DFT results

formula, case, method, remark, result
clean (0001) facet of Ru, "bis(1-dimethylamino-2-propoxo)nickel adsorbed, 1.57 nm² cell", rev-vdW-DF2//r2SCAN+rVV10, this method missed its lab check on desorption; the adsorbed molecule has a nearly broken bond, E_ads of the molecule (negative = bound) -2.78 eV
amorphous SiO2 with 4.1 OH per nm², "reaction [C6H5O3P]H* + Ru(EtCp)2 → [C6H5O3P]Ru(EtCp)* + EtCpH (Ru(EtCp)2 = bis(ethylcyclopentadienyl)ruthenium) at a full inhibitor layer of phenylphosphonic acid (bound by PhPO3H2 + OH* → PC6H6O3* + H2O; 3.4 per nm²), less one molecule per cell,, 1.45 nm² cell", ωB97M-V//r2SCAN+rVV10, not checked against measurements; one patch of a glass that a learned potential made; the slab has a lower form, "reaction energy with the products still adsorbed, referenced to the separated reactants 0.39 eV"
a-HfO2 surface covered with fluorine at 6.7 atoms/nm², "reaction [C4H9S]* + MoCl5 → Cl* + [C4H9S]MoCl4 at a full inhibitor layer of butanethiol (bound by BuSH + F* → C4H9S* + HF; 4.2 per nm²), less one molecule per cell,, 1.19 nm² cell", rev-vdW-DF2//r2SCAN+rVV10, not checked against measurements; one patch of a glass that a learned potential made; the slab has a lower form, "reaction energy with the products still adsorbed, referenced to the separated reactants -1.07 eV; overall energy change of reaction from isolated reactants to isolated products -0.25 eV"
"TiN(111) capped by 1 ML O in the next-layer N positions, with one in three O bearing H", "reaction O-[C6H11]* + Hf(NMe2)4 → O-Hf(NMe2)3* + [C6H11]NMe2 (Hf(NMe2)4 = tetrakis(dimethylamido)hafnium) at a full inhibitor layer of 3-hexyne (bound by hexyne + H* → C6H11*; 3.1 per nm²), less one molecule per cell,, 1.62 nm² cell, gas at 10 Pa", transition-state theory on r2SCAN+rVV10, "not checked against measurements; a surface atom is drawn up, over an unknown barrier; from a constrained structure, not a true saddle; other bonds change too; with estimated vibrations", log10(ν / s⁻¹) of the reaction out of the adsorbed state at 250 °C 9.9; log10 of the rate constant from the adsorbed state in s⁻¹ at 250 °C -22.4
bare W(110), "reaction LaCp3 → C15H14La* + H* (by C-H scission; LaCp3 = tris(cyclopentadienyl)lanthanum) at a full inhibitor layer of (dimethylamino)trimethylsilane (bound by SiMe3(NMe2) → SiC5H14N* + ½ H2; 2.0 per nm²), less one molecule per cell,, 1.48 nm² cell, gas at 10 Pa", transition-state theory on optB88-vdW//r2SCAN+rVV10, not checked against measurements; a higher saddle may lie on the way; an unconfirmed saddle; with estimated vibrations, "Arrhenius activation energy Ea with the adsorbed state as initial state, T = 250 °C 0.54 eV; log10 of the rate constant from the adsorbed state in s⁻¹ at 250 °C 7.9; log10 of the backward rate constant (s⁻¹) at 250 °C 2.5; log10 γ (γ = reaction probability per collision) at 250 °C 0.0"
clean (111) facet of Cu, "reaction Hf(NMe2)4 → C8H23HfN4* + H* (by C-H scission; Hf(NMe2)4 = tetrakis(dimethylamido)hafnium) at a full inhibitor layer of butanoic acid (bound by nPrCOOH → C4H7O2* + ½ H2; 6.1 per nm²), less one molecule per cell,, 1.48 nm² cell, gas at 10 Pa", transition-state theory on optB88-vdW//r2SCAN+rVV10, "not checked against measurements; a product has no bond to the surface, and might desorb; an unconfirmed saddle; assumes that the H is carried off; the inhibitors move aside, over an unknown barrier; with estimated vibrations", "log10 of the site-normalised net rate (s⁻¹) at 150 °C, parallel reactions not considered -24.8; log10 of the site-normalised net rate (s⁻¹) at 250 °C, parallel reactions not considered -21.1; log10 of the site-normalised net rate (s⁻¹) at 350 °C, parallel reactions not considered -18.6"